DFT results

Calculations on Ta3W3Au2 [R32] (periodic 1/1 multilayer) with DFT-LDA yield a DOS near EF (about ±0.4 eV) of 1.045 states/eV per atom.
Calculations on HfRh2As2 [P-3m1] with DFT (PBEsol) yield a DOS near EF (about ±0.4 eV) of 0.526 states/eV per atom.
With r2SCAN meta-GGA, we obtain for BaSrCu2Si4 [Amm2] (periodic 1/1 multilayer) a DOS near EF (about ±0.4 eV) of 0.361 states/eV per atom.
With r2SCAN meta-GGA, we obtain for alpha-molybdenum diboride [P6/mmm] a DOS near EF (about ±0.4 eV) of 0.471 states/eV per atom.
With AM05, we obtain for Zr2InGa [Cmmm] a DOS near EF (about ±0.4 eV) of 0.675 states/eV per atom.
With r²SCAN-L, we obtain for CdZn2Bi2 [P-3m1] a DOS near EF (about ±0.4 eV) of 0.332 states/eV per atom.
Calculations on NiPdSi [P4/nmm] with DFT-LDA yield a DOS near EF (about ±0.4 eV) of 0.168 states/eV per atom.
With OFR2, we obtain for CaRu2Ni3 [P6/mmm] a DOS near EF (about ±0.4 eV) of 1.337 states/eV per atom, a spin polarization P close to the Fermi level of -26.17 % and a maximum spin magnetic moment on a single atom of 0.730 μ_B.
Calculations on MnRh [Pm-3m] with HSE06 hybrid DFT yield a DOS near EF (about ±0.4 eV) of 0.675 states/eV per atom, a spin polarization P close to the Fermi level of 47.84 % and a maximum spin magnetic moment on a single atom of 4.096 μ_B. In experiments on MnRh (tetragonal CuAu (L1_0) type, P4/mmm), the ordered moment is 2.3 μB (for Mn, 77 K, neutron diffraction).
Calculations on CaAu3Ga [I4mm] with vdW-DF-cx yield a DOS near EF (about ±0.4 eV) of 0.389 states/eV per atom.
With DFT (PBEsol), we obtain for MnP-type PdGe [Pnma] a DOS near EF (about ±0.4 eV) of 0.270 states/eV per atom.
With DFT-LDA, we obtain for BaSr3In4As2P2 [I4mm] (periodic 1/1 multilayer) a DOS near EF (about ±0.4 eV) of 0.309 states/eV per atom.
With rMS-RPBEl, we obtain for Ti6SnPb [F4132] (2 + 2 superlattice) a DOS near EF (about ±0.4 eV) of 1.352 states/eV per atom.
With DFT (PBEsol), we obtain for HfZrCuAgSn4 [Pm] (periodic 2/2 multilayer) a DOS near EF (about ±0.4 eV) of 0.422 states/eV per atom.
Calculations on W4RuRhAg2 [Pmma] (2 + 2 superlattice) with v2-sregTM yield a DOS near EF (about ±0.4 eV) of 0.743 states/eV per atom.
Calculations on Lu2SbBi [R-3m] with revTPSS yield a DOS near EF (about ±0.4 eV) of 0.173 states/eV per atom.
With r2SCAN meta-GGA, we obtain for TiVN2 [P-3m1] (periodic 3/3 multilayer) a DOS near EF (about ±0.4 eV) of 0.640 states/eV per atom.
With DFT (PBEsol), we obtain for Zr2Cu2SiGeP2 [P21/m] (2 + 2 superlattice) a DOS near EF (about ±0.4 eV) of 0.197 states/eV per atom.
Calculations on rock-salt vanadium nitride [Fm-3m] with LAK yield a DOS near EF (about ±0.4 eV) of 0.884 states/eV per atom.
With DFT-LDA, we obtain for MgAlB4 [P6/mmm] (2 + 2 superlattice) a DOS near EF (about ±0.4 eV) of 0.111 states/eV per atom.
With PBEsol+SOC, we obtain for WC2 [R-3m] a DOS near EF (about ±0.4 eV) of 0.291 states/eV per atom.
Calculations on TaTiIr2Rh2Zn2 [P-4m2] (periodic 2/2 multilayer) with AM05 (remark: doubtful: the average over energy may be far from the value at the Fermi level itself, and can even change the other way) yield a DOS near EF (about ±0.4 eV) of 0.329 states/eV per atom.
With HSE06 hybrid DFT, we obtain for CuIrAl10 [Pmmm] (periodic 1/1 multilayer) a DOS near EF (about ±0.4 eV) of 0.304 states/eV per atom.
Calculations on AuIn [Pnma] with r2SCAN meta-GGA yield a DOS near EF (about ±0.4 eV) of 0.299 states/eV per atom.